formula  system  theory  remark  quadrupole coupling C_Q of ¹⁷O [MHz]
low-density non-crystalline InGaZnO4 (mass density 5.53 g/cm³)  O atom (bonded to 2 In and 1 Ga; 3.16 Å from the defect) at interstitial H (charge -1; as a hydroxyl; nearest metals Zn at 2.3 Å, In at 2.5 Å, In at 2.6 Å, In at 3.0 Å and Ga at 3.5 Å)  HSE06 on r2SCAN geometries  such values missed their lab check; a learned potential made the glass; metals trap two of the electrons, and in HSE06 such forms are almost never as stable as charge +1; includes a lasting rearrangement of the glass  4.46